a-InGaZnO$_{4}$ cooled at a rate of 3 × 10¹² K/s, In atom (bonded to 6 O at 2.13 to 2.33 Å), non-defective cell, melt-quench realization 8
functional: LAK on r²SCAN geometries
remark: such values missed their lab check, which had only other elements; a learned potential made the glass
¹¹⁵In quadrupolar coupling constant C_Q: -143 MHz

adsorbate-free Mo(110) surface, ordered monolayer of the phosphonic acid C12H27O3P (R-PO(OH)2 → RPO3H* + ½ H2, R = dodecyl), molecular coverage 3.58 nm⁻², 1 per periodic cell
functional: rev-vdW-DF2
remark: not checked against measurements
SAM formation energy per molecule vs the unfunctionalized surface and gas-phase precursor (negative if exothermic): -3.60 eV
area-normalised energy of reaction between the uncoated substrate and the vapour (negative when exothermic): -12.9 eV/nm²
work function of the bare surface: 4.86 eV

gas-phase dissociation Co(CO)(NO)(NCMe) → Co(CO)(NO) + MeCN, NCMe: acetonitrile
functional: r²SCAN-D4//ωB97X-D3(BJ)
remark: not checked against measurements
bond dissociation energy at 0 K: 1.39 eV

clean TiN(100), reaction MoCl5 → MoCl4* + Cl* at a full inhibitor layer of butylamine (bound by BuNH2 → C4H10N* + ½ H2; 5.6 per nm²), 1.78 nm² supercell
functional: optB88-vdW//r²SCAN+rVV10
remark: not checked against measurements; a product has no bond to the surface, and might desorb
energy change of reaction from isolated reactants to adsorbed products: -1.68 eV

metal–ligand bond scission in the adsorbed Ir(acac)3 precursor giving surface-bound Ir(acac)2 and acac species on Ir(111), acac: acetylacetonate
functional: optB88-vdW//rev-vdW-DF2
remark: the same calculation in rev-vdW-DF2 missed its lab check; the barrier may be far too high, as the path may not begin at the reactant's lowest pose; DFT didn't follow the whole path
transition-state energy relative to the adsorbed reactant: 1.24 eV
apparent activation energy relative to the gas-phase reactant: -0.98 eV

Ruddlesden-Popper Sr$_{3}$Ti$_{2}$O$_{7}$ with 4 Sr replaced by Ca per 2 formula units, lowest arrangement found, stress-free, space group Cmc21, the ideal Ruddlesden-Popper cell's axes a ≤ b
functional: r²SCAN+rVV10
remark: not checked against measurements; includes local shifts around the defects
mean Ti polar displacement along the a axis: 0.033 angstrom
average b-axis polar displacement of titanium atoms: 0.033 angstrom
average Ti polar off-centering along c: 0.000 angstrom

gaseous Si(CH2Ph)Cl3⁺, doublet, cation of: (benzyl)trichlorosilane
functional: ωB97X-D3(BJ)
minimum Hirshfeld atomic spin population ρ$_{s}$(Cl): 0.01
highest Cl Hirshfeld spin population: 0.02

the gas-phase dissociative ionization e⁻ + Si(OMe)2(OiPr) → Si(OMe)(OiPr) + OCH3⁺ (rearranged) + 2 e⁻
functional: B2GP-PLYP-D3(BJ)//ωB97X-D3(BJ)
remark: not checked against measurements
minimum energy thermochemically required for the reaction at 0 K: 10.03 eV

Li2RhIn (F-43m), r2SCAN structure
functional: HSE06 + Boltzmann transport with a constant mean free path
remark: the same calculation in r2SCAN missed its lab check; the mean Hall coefficient's sign depends on the scattering that is assumed
initial slope dρ_H/dB of the ordinary Hall resistivity at 295 K (negative if electron-like): -0.314 ×10⁻¹⁰ m³/C

C (Fd$\bar{3}$m, no. 227), vacancy, μ$_{tot}$(q = 0) = 2 μB, μ$_{tot}$(q = -1) = 3 μB, q = 0 in a metastable atomic configuration
functional: r²SCAN
remark: this method missed its lab check
(0/−) charge transition level above the VBM: 1.67 eV
(0/−) charge transition level below the CBM: 2.69 eV

gaseous pentakis(dimethylamido)niobium (Nb(NMe2)5), Nb atom (bonded to 5 N), molecule in isolation
functional: RPBE ΔSCF on r²SCAN+rVV10 geometries
remark: its lab check passed, but lacked some of these elements; less sure for a transition metal in a compound
Nb 3d5/2 binding energy shift relative to Nb bonded to 5 Cl in gas-phase NbCl$_{5}$: -4.36 eV

the reaction CH3CH2CHC* → CH3CHCHC* + H* on Si-terminated TiSi(210) (axes b < c < a)
functional: RPBE//rev-vdW-DF2
remark: not checked against measurements
reaction energy relative to isolated adsorbed species, without coadsorbate interactions: 0.08 eV